Simulation summary

r2SCAN molecular dynamics predicts that the recoil ejection of Hf(OH) from the surface of non-crystalline HfO<sub>2</sub> carrying OH at 6.7 nm⁻² (14.71 eV recoil of Hf(OH) as a whole along the outward surface normal, 6 Hf-O bonds to the surface, Hf 2.22 Å below the highest atom, 1.19 nm² cell, 0 K, single trajectory, departing fragment = kicked atoms plus any ligands still attached, minus any atoms that broke away) (remark: may be off, as the trajectory didn't conserve energy well; a learned potential made the glass) has an E<sub>⊥</sub> of the departing fragment at 146.52 fs of 1.79 eV, an E<sub>⊥</sub> of the departing fragment at 181.93 fs of 2.36 eV, an E<sub>⊥</sub> of the departing fragment at 214.24 fs of 2.40 eV and an E<sub>⊥</sub> of the departing fragment at 248.78 fs of 2.26 eV.